r2SCAN with a full core hole predicts that an O atom (neighbours Zn at 1.89 Å (which has 4 O), Ga at 1.92 Å (4 O), Ga at 2.09 Å (6 O), In at 2.18 Å (6 O)) in InGaZnO4 (amorphous) (melt-quench model no. 6, without defects, 1 eV smearing, energy calibration from the experimental ZnO peak position) (remark: not checked against measurements; a learned potential made the glass) has a maximum cross-section σ_max of the 1st of 4 O K-edge absorption peaks of 1.57 Mb, a maximum cross-section σ_max of O K-edge absorption peak 2 of 4 of 0.86 Mb, a photoabsorption cross-section σ at the 3rd of 4 O K-edge peaks of 0.58 Mb and a σ_peak (O K-edge, peak 4 of 4) of 0.42 Mb. LAK with a full core hole on r2SCAN geometries gives an O atom (neighbours In at 2.08 Å (which has 5 O), In at 2.14 Å (6 O), In at 2.25 Å (6 O)) in In-Ga-Zn oxide (amorphous, 10:1:1 metal atomic ratio) (melt-quench model no. 4, without defects, 1 eV smearing, energy calibration from the experimental ZnO peak position) (remark: not checked against measurements; a learned potential made the glass) a maximum cross-section σ_max of the 1st of 2 O K-edge absorption peaks of 0.86 Mb and a maximum cross-section σ_max of O K-edge absorption peak 2 of 2 of 0.76 Mb. LAK with a full core hole on r2SCAN geometries predicts that an O atom (neighbours Zn at 2.00 Å (which has 4 O), In at 2.13 Å (6 O), In at 2.13 Å (6 O), In at 2.61 Å (6 O)) in amorphous In-Ga-Zn oxide (In:Ga:Zn = 2:1:2) (defect-free, quenched sample 3, 1 eV broadening, energy scale calibrated to ZnO's measured peak) (remark: not checked against measurements; a learned potential made the glass) has a maximum cross-section σ_max of the 1st of 3 O K-edge absorption peaks of 1.15 Mb, a maximum cross-section σ_max of O K-edge absorption peak 2 of 3 of 0.77 Mb and a photoabsorption cross-section σ at the 3rd of 3 O K-edge peaks of 0.67 Mb. r2SCAN with a full core hole gives an O atom (neighbours Ga at 1.95 Å (which has 4 O), In at 2.10 Å (6 O), In at 2.12 Å (6 O); 3.27 Å from the defect) at an O vacancy (charge 0; the missing O was bonded to 1 Ga and 2 Zn; nearest metals Ga at 1.6 Å, Zn at 1.7 Å, Zn at 1.7 Å, Zn at 3.0 Å and Zn at 3.2 Å) in In-Ga-Zn oxide (amorphous, 5:1:3 metal atomic ratio) (convolved with a 1 eV broadening function, energies calibrated on the observed peak of ZnO) (remark: not checked against measurements; a learned potential made the glass) a maximum cross-section σ_max of the 1st of 3 O K-edge absorption peaks of 0.98 Mb, a maximum cross-section σ_max of O K-edge absorption peak 2 of 3 of 0.91 Mb and a photoabsorption cross-section σ at the 3rd of 3 O K-edge peaks of 0.48 Mb. r2SCAN with half a core hole predicts that an O atom (neighbours Ga at 1.82 Å (which has 4 O), In at 2.14 Å (5 O), In at 2.19 Å (5 O)) in amorphous In-Ga oxide (In:Ga = 3:1) (defect-free, quenched sample 3, 1 eV broadening, energy scale calibrated to ZnO's measured peak) (remark: not checked against measurements; a learned potential made the glass) has a maximum cross-section σ_max of the 1st of 3 O K-edge absorption peaks of 1.18 Mb, a maximum cross-section σ_max of O K-edge absorption peak 2 of 3 of 0.88 Mb and a photoabsorption cross-section σ at the 3rd of 3 O K-edge peaks of 0.75 Mb. r2SCAN with half a core hole gives an O atom (neighbours Zn at 1.99 Å (which has 4 O), In at 2.08 Å (5 O), In at 2.08 Å (5 O); 2.75 Å from the defect) at an O vacancy (charge 0; the missing O was bonded to 1 In and 2 Ga; nearest metals Ga at 1.6 Å, Ga at 1.6 Å, In at 2.1 Å, Zn at 3.2 Å and In at 3.2 Å) in In-Ga-Zn oxide (amorphous, 2:1:1 metal atomic ratio) (convolved with a 1 eV broadening function, energies calibrated on the observed peak of ZnO) (remark: not checked against measurements; a learned potential made the glass) a maximum cross-section σ_max of the 1st of 3 O K-edge absorption peaks of 0.73 Mb, a maximum cross-section σ_max of O K-edge absorption peak 2 of 3 of 1.06 Mb and a photoabsorption cross-section σ at the 3rd of 3 O K-edge peaks of 1.03 Mb. r2SCAN with half a core hole predicts that an O atom (neighbours In at 2.10 Å (which has 5 O), In at 2.10 Å (5 O), In at 2.19 Å (5 O), In at 2.60 Å (6 O)) in amorphous In-Ga-Zn oxide (In:Ga:Zn = 5:1:6) (defect-free, quenched sample 1, 1 eV broadening, energy scale calibrated to ZnO's measured peak) (remark: not checked against measurements; a learned potential made the glass) has a maximum cross-section σ_max of the 1st of 4 O K-edge absorption peaks of 1.24 Mb, a maximum cross-section σ_max of O K-edge absorption peak 2 of 4 of 0.87 Mb, a photoabsorption cross-section σ at the 3rd of 4 O K-edge peaks of 0.99 Mb and a σ_peak (O K-edge, peak 4 of 4) of 0.60 Mb. LAK with a full core hole on r2SCAN geometries gives an O atom (neighbours Ga at 1.87 Å (which has 4 O), Zn at 1.97 Å (4 O), Zn at 1.97 Å (4 O), Zn at 2.25 Å (5 O)) in In-Ga-Zn oxide (amorphous, 1:3:6 metal atomic ratio) (melt-quench model no. 2, without defects, 1 eV smearing, energy calibration from the experimental ZnO peak position) (remark: not checked against measurements; a learned potential made the glass) a maximum cross-section σ_max of the 1st of 3 O K-edge absorption peaks of 1.08 Mb, a maximum cross-section σ_max of O K-edge absorption peak 2 of 3 of 0.83 Mb and a photoabsorption cross-section σ at the 3rd of 3 O K-edge peaks of 0.58 Mb.